Computed values

HfO2(001) (monoclinic, clean surface), C atom (bonded to 3 H and C; 1.9 Å above the adsorbate-free surface's top heavy atom) of intact adsorbed AlEt3, θ = 0.95 nm⁻² by PBEsol ΔSCF on r2SCAN+rVV10 geometries (remark: not checked against measurements; the surface is metastable, as it has a lower form; at best metastable, as a reacted form is lower) → C 1s core-level shift with respect to C bound to 3 H and one C in gas-phase triethylaluminum -0.09 eV
β-Si3N4(0001) with 6.0 NH2 and 6.0 NH per nm², C atom (in C8H21N3Ta; bonded to N and 3 C) of the adsorbed product of the step N-Ta(NtBu)(NEt2)2* + NH3 → N-Ta(NtBu)(NH2)(NEt2)* + HNEt2 (earlier: Ta(NtBu)(NEt2)3 binds at N-H and loses NEt2 as HNEt2), coverage 0.67 per nm² by PBEsol ΔSCF on r2SCAN+rVV10 geometries (remark: not checked against measurements; the product may have lower forms) → core-level C 1s binding-energy shift (relative to C bonded to N and 3 C in gaseous Ta(NtBu)(NEt2)3) -0.67 eV